cubic gold(100)/cubic cadmium selenide (100) stack, fit 3; r2SCAN+rVV10 (remark: this method failed a lab check: work of separation); ideal work of separation (W_sep) 1.22 J/m²
Pm-3m LaPd3(111) on Fd-3m Si(111); r2SCAN+rVV10; shortest nearest-neighbor distance across the interface 2.42 angstrom; interfacial dipole energy -1.20 eV
osmium(0001)/rock salt-structured tantalum nitride (110); r2SCAN+rVV10; interfacial distance 2.14 angstrom
cubic gold(100)/rhombohedral alumina(0001) stack, fit 4; r2SCAN+rVV10 (remark: this method failed a lab check: work of separation); ideal work of separation (W_sep) 0.987 J/m²
cubic lithium telluride (110) contacted by tetragonal iridium oxide (110); r2SCAN+rVV10 with HSE06 band edges (remark: this method failed a lab check: a barrier's change between two metals on one substrate); electron Schottky barrier 2.58 eV; hole Schottky barrier 0.345 eV
Fm-3m BaF2(110) on Fd-3m C(110), fit 2; r2SCAN+rVV10; ideal work of separation (W_sep) 0.312 J/m²; shortest nearest-neighbor distance across the interface 2.95 angstrom; interfacial dipole energy -0.393 eV
cubic calcium oxide (100) grown on orthorhombic La3TaO7(100); r2SCAN+rVV10 with HSE06 band edges; valence band discontinuity ΔE_v (positive if higher in the film) -0.0884 eV; conduction band discontinuity ΔE_c (positive if higher in the film) 0.296 eV
P6/mmm ZrB2(10-11) on P21/c HfO2(11-1); r2SCAN+rVV10; shortest nearest-neighbor distance across the interface 1.47 angstrom; interfacial dipole energy -0.0573 eV
R-3m SrCN2(11-20) on Imma Zn2SnO4(100) [spinel (110)]; r2SCAN+rVV10; ideal work of separation (W_sep) 1.37 J/m²; shortest nearest-neighbor distance across the interface 1.90 angstrom; interfacial dipole energy -0.686 eV
cubic rubidium oxide (110) grown on tetragonal Na2HgO2(110); r2SCAN+rVV10 with HSE06 band edges; valence band discontinuity ΔE_v (positive if higher in the film) 1.60 eV; conduction band discontinuity ΔE_c (positive if higher in the film) 1.56 eV
Sc3Ir on a-ZrO2; DFT (r2SCAN) (remark: a learned potential made the glass; this method failed a lab check: effective work function on HfO₂); effective work function 3.56 eV
palladium on a-Al2O3; DFT (r2SCAN) (remark: a learned potential made the glass); vacuum WF of the gate electrode with the dielectric removed 4.96 eV; work of adhesion W_ad for rigid separation 1.02 J/m²
Pnma Cr3C2(001) on Fm-3m CaTe(100); r2SCAN+rVV10 with HSE06 band edges (remark: this method failed a lab check: a barrier's change between two metals on one substrate); electron Schottky barrier 0.431 eV; hole Schottky barrier 1.59 eV
tetragonal Nb5Se4(100)/cubic aluminum arsenide (110) stack; r2SCAN+rVV10 (remark: this method failed a lab check: work of separation); ideal work of separation (W_sep) 0.387 J/m²
Re(0001) on Al-ended LiAlO2(101) (γ-LiAlO2 structure); r2SCAN+rVV10 (remark: this method failed a lab check: a work of adhesion's change between two substrates); separation work 1.66 J/m²; adhesion work (no more than twice the surface energy of the metal) 1.66 J/m²; angle of contact 119 degrees
Pt3Si on a-ZrO2; DFT (r2SCAN) (remark: a learned potential made the glass; this method failed a lab check: effective work function on HfO₂); effective work function 4.80 eV
Fm-3m BaSe(100) on F-43m Li2AgSb(100); r2SCAN+rVV10 with HSE06 band edges; valence band discontinuity ΔE_v (positive if higher in the film) -3.00 eV; conduction band discontinuity ΔE_c (positive if higher in the film) -0.995 eV
InP/Cd0.9375Mg0.0625S0.875Te0.125 on InP(110); HSE06 with spin–orbit coupling (remark: this method failed a lab check: barrier for electrons); conduction band discontinuity ΔE_c (positive if higher in the second layer) -0.128 eV
hexagonal niobium nitride (10-12)/monoclinic gallium oxide (100) stack, fit 2; r2SCAN+rVV10; shortest nearest-neighbor distance across the interface 1.85 angstrom; interfacial dipole energy 0.0103 eV
cubic magnesium oxide (100) grown on tetragonal Ca2ZnN2(001); r2SCAN+rVV10 with HSE06 band edges; valence band discontinuity ΔE_v (positive if higher in the film) -2.96 eV; conduction band discontinuity ΔE_c (positive if higher in the film) 2.14 eV
ZnxCd1−xTe (x = 0.4375)/magnesium telluride, pseudomorphic on Zn0.5Cd0.5Te(001); HSE06 with spin–orbit coupling; conduction band discontinuity ΔE_c (positive if higher in the second layer) 0.814 eV; valence band discontinuity ΔE_v (positive if higher in the first layer) 0.708 eV; computed E_g(first layer) 1.50 eV; computed E_g(second layer) 3.02 eV
Be2GeO4 (#122), partner: Ag(111); r2SCAN+rVV10; W_ad on Ag(111) (r²SCAN+rVV10) 0.44 J/m²
P42/mnm GeO2(101) on P63mc BeO(10-10); r2SCAN+rVV10 with HSE06 band edges; valence band discontinuity ΔE_v (positive if higher in the film) 0.609 eV; conduction band discontinuity ΔE_c (positive if higher in the film) -5.24 eV
cubic lithium bromide (100)/tetragonal Bi2OS2(001) stack; r2SCAN+rVV10; ideal work of separation (W_sep) 0.535 J/m²; shortest nearest-neighbor distance across the interface 2.70 angstrom; interfacial dipole energy 0.403 eV
R-3c Zr3O(0001) on R-3c Al2O3(0001); r2SCAN+rVV10 (remark: this method failed a lab check: work of separation); ideal work of separation (W_sep) 1.83 J/m²
cubic aluminum(111)/cubic xenon(111) stack; r2SCAN+rVV10; shortest nearest-neighbor distance across the interface 4.04 angstrom; interfacial dipole energy 0.215 eV
bilayer with platinum disulfide on top of platinum diselenide; r2SCAN+rVV10 with HSE06 band edges (remark: this method failed a lab check: barrier for holes); valence band discontinuity ΔE_v (positive if higher in the bottom layer) 0.989 eV
tetragonal tin(IV) fluoride (001) grown on orthorhombic strontium pyroniobate (010); r2SCAN+rVV10 with HSE06 band edges; valence band discontinuity ΔE_v (positive if higher in the film) -4.57 eV; conduction band discontinuity ΔE_c (positive if higher in the film) -3.08 eV
F-43m CdS(110) on Pm-3m BaSnO3(110), fit 3; r2SCAN+rVV10 with HSE06 band edges; valence band discontinuity ΔE_v (positive if higher in the film) 1.23 eV; conduction band discontinuity ΔE_c (positive if higher in the film) 0.751 eV
W2Mo2Re (#139); DFT (PBEsol); mean atomic volume 15.3 Å3/atom
InxGa1−xAs (x = 0.5625)/In0.0625Al0.625Ga0.3125As0.6875Sb0.3125, pseudomorphic on In0.375Al0.625As(001); HSE06 with spin–orbit coupling; conduction band discontinuity ΔE_c (positive if higher in the second layer) 0.935 eV; valence band discontinuity ΔE_v (positive if higher in the first layer) 0.0683 eV; computed E_g(first layer) 0.625 eV; computed E_g(second layer) 1.63 eV
cubic sodium iodide (100)/orthorhombic rubidium tetrachlorozincate (001) stack; r2SCAN+rVV10; ideal work of separation (W_sep) 0.224 J/m²; shortest nearest-neighbor distance across the interface 2.79 angstrom; interfacial dipole energy 0.556 eV